First-principles data

Calculations on the CaGeMg(001) surface (space group Pnma) (16.6 Å slab) with DFT-PBEsol yield an ionization energy of 2.60 eV.